Calculated properties

Task: estimate the DFT (r2SCAN) result for SrSi7P10 in P1.
Answer: energy above hull (E_hull) 0.0 meV atom⁻¹, cohesive energy 4.13 eV/atom and density 2.69 g cm⁻³